DFT results

Within LDA, V3Cu [Cmmm] (under an applied pressure of 20 GPa) is found to have a volume of 11.2 Å³ per atom. Ta2Se3 [P21/m] (-1.2% biaxial strain in the (100) plane) was studied in r2SCAN, where its longest distance from Ta to its first shell of neighbours equals 3.038 Å and its strain normal to the (100) plane equals 0.743 %. CsLiSe [P4/nmm] was studied in LDA, where its elastic constant C13 equals 18.07 GPa, its elastic constant C33 equals 37.43 GPa, its elastic constant C44 equals 11.76 GPa, its Poisson's ratio (Hill average) equals 0.258, its longitudinal speed of sound in a polycrystal equals 3.126 km/s and its transverse speed of sound in a polycrystal equals 1.784 km/s. Within WC, KNaOsO4 [I-4] (remark: without LO-TO splitting) is found to have a highest zone-center phonon of 885 cm⁻¹. Within LDA (VWN), ordered Sn0.5Si0.5O2 [Cmmm] is found to have a theoretical smallest direct gap of 2.141 eV. Within LDA, PdNiIn2 [Fm-3m] (remark: without LO-TO splitting) is found to have a highest zone-center phonon of 165 cm⁻¹. bismuth orthotantalate [I41/a] was studied in MACE-MPA-0+D3(BJ) (machine-learned potential) (remark: without LO-TO splitting), where its highest zone-center phonon equals 769 cm⁻¹. Within HSE06, A15 Ta3Si [Pm-3n] is found to have a volume of 16.6 Å³ per atom.